Simulation summary

Within r2SCAN meta-GGA, interstitial-type N defect near the boundary of non-crystalline Al<sub>2</sub>O<sub>3</sub> on non-crystalline InGaZn<sub>4</sub>O<sub>7</sub> (in a-InGaZn<sub>4</sub>O<sub>7</sub>, 1.7 Å from interface 1, nearest neighbours 1 Al + 2 O (q = +3) and 1 O + 3 Zn (q = -1)) (remark: one site in one model; one charge is only metastable; the glass itself may hold the carrier; not converged with the cell's size; its depth differs with its charge; the same calculation in HSE06 missed its lab check) is found to have a trap energy E<sub>T</sub> − E<sub>V</sub> for the +2/+1 transition, with respect to the a-InGaZn<sub>4</sub>O<sub>7</sub> valence band of 1.78 eV and a trap energy E<sub>T</sub> − E<sub>V</sub> for the +2/0 transition, with respect to the a-InGaZn<sub>4</sub>O<sub>7</sub> valence band of 1.51 eV.
Within r²SCAN with HSE06 band edges, Ru on Ga's site in GaAl3P4 (P-43m) (an ordered alloy) (remark: less sure for a partly filled d or f shell) is found to have an ε(+/0) − E<sub>v</sub> of 1.13 eV, an E<sub>c</sub> − ε(+/0) of 1.18 eV, an ε(0/−) − E<sub>v</sub> of 1.81 eV and an E<sub>c</sub> − ε(0/−) of 0.50 eV.
interstitial H near the interface of nitrided SiO2 on 4H-SiC(11-20) (1.4 Å into the amorphous SiO2 from interface 1, bonded to 1 N at charge +1, bonded to 1 Si at charge -1) was studied in HSE06 hybrid DFT (remark: one site in one model; one charge is only metastable; the H stays a proton, with its electrons on the stack's own atoms; its depth differs with its charge; this method missed its lab check; includes rebonding), where its vertical (0 → +1) level relative to the valence band maximum of 4H-SiC equals 0.83 eV, its Franck-Condon shift in the final state of the 0 → +1 charge transition equals 2.74 eV and its mass-weighted distortion ΔQ (+1/0) equals 10.5 amu^½ Å.
a bilayer of BiTeCl (Cl-Bi-Te from the bottom) on BiTeCl (Te-Bi-Cl from the bottom) sliding from AbC AcB to AbC BaC stacking (registry given bottom first, anions in caps) was studied in r²SCAN+rVV10 (remark: not checked against measurements), where its interlayer sliding barrier per unit area equals 1.648 meV Å⁻², its maximum lateral force per unit area during interlayer sliding equals 349 MPa, its monolayer C<sub>11</sub>^2D equals 33.0 N/m and its monolayer C<sub>12</sub>^2D equals 8.3 N/m.